## MoReS4 [C2/m], sheet, 1 layer
rev-vdW-DF2 results
energy of formation: -0.70 eV per atom

## Ta3W2Mo3 [Immm]
PET-OMat-S (machine-learned potential) results
shear modulus (Hill average): 88.91 GPa
Young's modulus (Hill average): 237.6 GPa
Poisson's ratio (Hill average): 0.336
longitudinal speed of sound in a polycrystal: 4.912 km/s
transverse speed of sound in a polycrystal: 2.441 km/s
elastic Debye temperature: 319.3 K

## Cr2MnZnF8 [C2/m], (100) face, 6.8 Å film
r2SCAN+rVV10 results
remark: not the ground state
ionization potential: 3.14 eV

## CaYCu2Ge2 [P-3m1], neutral Cu_Ge, 24-atom cell
mBEEF results
density of states within about 0.4 eV of the Fermi level: 0.420 states/eV per atom